Calculated properties

## Cu2ZnSiS3Te in Amm2, Cm order with 42% unlike pairs
GW (G₀W₀@PBEsol) results
theoretical energy band gap: 1.37 eV

## InB2N3 in P63/m
SOGGA results
theoretical energy band gap: 1.90 eV

## magnesium manganese chloride Mg2MnCl6 in No. 12, without spin polarization
rev-vdW-DF2 results
theoretical energy band gap: 0.00 eV

## lutetium rhodium hydride LuRhH6 in No. 166
TPSS results
theoretical energy band gap: 0.83 eV

## C2N4O4Se3 in No. 15, lattice parameters set to C2N4O4S3 values
r2SCAN results
theoretical energy band gap: 1.36 eV

## NaLiRaSnTe4 in No. 82
PBEsol results
theoretical energy band gap: 0.91 eV

## PbAg2C2O6 in No. 147
r2SCAN results
theoretical energy band gap: 3.23 eV

## platinum oxide Pt5O8 in No. 216
HSE06 results
theoretical energy band gap: 0.71 eV